the reaction SiHBr3* → SiHBr2* + Br* on Mo(110) by rev-vdW-DF2 (remark: not checked against measurements) => reaction energy with each species adsorbed separately -2.63 eV
the reaction AlCl2* → AlCl* + Cl* on Ru(0001) by RPBE//rev-vdW-DF2 (remark: this method puts whole depositions too far uphill) => reaction energy with each species adsorbed separately -0.34 eV